{"formula": "S adatom on clean Ru(0001)", "case": "surface concentration 0.99E14 cm-2", "xc": "r2SCAN+rVV10", "shortest S_ads–Ru_surf bond distance [Å]": 2.30}